First-principles data

PBE gives a neutral Ge vacancy (site 4 of 6) in Sn5SiGe6 (P3m1) (36-atom cell) a cell spin magnetic moment of 0.001 Bohr magnetons and a largest local spin magnetic moment μ_spin of 0.000 Bohr magnetons.

PBE gives a neutral Rh-on-Zn antisite in ZnRh2O4 (Fd-3m) (56-atom cell) a cell spin magnetic moment of 3 Bohr magnetons.

PBEsol+D3(BJ) predicts that the neutral Li interstitial (Li_i) in zincblende beryllium selenide (32-atom cell) (remark: doubtful) has a cell spin magnetic moment of 0.001 Bohr magnetons and a largest local spin magnetic moment μ_spin of 0.000 Bohr magnetons.

LDA gives O incorporated on the N sublattice (O_N) (site 1 of 4) in HfSi2N4 (Cc, no. 9) (1 in 16) (remark: doubtful) a cell spin magnetic moment of 0.049 Bohr magnetons and a largest local spin magnetic moment μ_spin of 0.005 Bohr magnetons.

PBEsol predicts that Cd substituting for Al (site 3 of 3) in Al3GaO6 (R3) (1 in 12) has a cell spin magnetic moment of 1 Bohr magnetons and a largest local spin magnetic moment μ_spin of 0.094 Bohr magnetons.

PBEsol gives Ga incorporated on the Ni sublattice (Ga_Ni) in Na2NiO2 (C2/m, no. 12) (1 in 7) (remark: doubtful: it relaxed to a cell whose proportions differ from the given one's by over 8%) a cell spin magnetic moment of 0.961 Bohr magnetons and a largest local spin magnetic moment μ_spin of 0.318 Bohr magnetons.

r2SCAN+rVV10 predicts that N substituting for O (site 1 of 4) in Y2TaNbO8 (C2) (1 in 16) has a cell spin magnetic moment of 1 Bohr magnetons and a largest local spin magnetic moment μ_spin of 0.582 Bohr magnetons.

LDA predicts that a neutral missing Si atom (v_Si) in GeSiN2O (Cm, no. 8) (30-atom cell) has a cell spin magnetic moment of 4 Bohr magnetons and a largest local spin magnetic moment μ_spin of 0.586 Bohr magnetons.

RPBE gives C substituting for N in Li3BN2 (I41/amd) (1 in 8) (remark: doubtful) a cell spin magnetic moment of 1 Bohr magnetons.

PBEsol gives Y incorporated on the Ca sublattice (Y_Ca) in anhydrite (anhydrous calcium sulfate) (Cmcm, no. 63) (25% Y) a cell spin magnetic moment of 0.919 Bohr magnetons.

PBEsol gives a neutral missing H atom (v_H) in lithium hydride (R-3m, no. 166) (under -2.4% of biaxial strain in the (111) plane, 54-atom cell) a cell spin magnetic moment of 1 Bohr magnetons and a largest local spin magnetic moment μ_spin of 0.027 Bohr magnetons.

LDA gives a neutral missing Ga atom (v_Ga) in ordered GaAs0.25P0.75 (P-43m, no. 215) (32-atom cell) (remark: doubtful: the moment doesn't fit the electron count, so bands are partly filled on this k-mesh) a cell spin magnetic moment of 1.77 Bohr magnetons and a largest local spin magnetic moment μ_spin of 0.312 Bohr magnetons.

HSE06 predicts that Mo substituting for Ru in LiBa3Ru2O9 (P63/mmc) (1 in 4) (remark: not the ground state) has a cell spin magnetic moment of 8 Bohr magnetons and a largest local spin magnetic moment μ_spin of 1.424 Bohr magnetons.

HSE06 predicts that Cd incorporated on the Na sublattice (Cd_Na) (9-fold site) in Na3As-type trisodium antimonide (1 in 18) (remark: doubtful) has a cell spin magnetic moment of 0.000 Bohr magnetons and a largest local spin magnetic moment μ_spin of 0.000 Bohr magnetons.

PW91 gives Bi incorporated on the Mg sublattice (Bi_Mg) in MgCdZn2S4 (Amm2, no. 38) (1 in 4) (remark: doubtful: the moment doesn't fit the electron count, so bands are partly filled on this k-mesh) a cell spin magnetic moment of 0.893 Bohr magnetons and a largest local spin magnetic moment μ_spin of 0.265 Bohr magnetons.

WC gives a neutral missing Ta atom (Va_Ta) (site 3 of 3) in Ta3VO10 (Amm2, no. 38) (28-atom cell) (remark: doubtful: the moment doesn't fit the electron count, so bands are partly filled on this k-mesh) a cell spin magnetic moment of 3.901 Bohr magnetons and a largest local spin magnetic moment μ_spin of 0.670 Bohr magnetons.